Computed values

compound; space group; theory; remark; excess enthalpy over a mechanical mixture of Immm BaZn₂O₃ and Immm CaZn₂O₃ [meV per atom]
BaCaZn₄O₆ (barium calcium zinc oxide); C2/m, No. 12; HSE06; doubtful: the cell and its end members may not have kept one structure; 28.78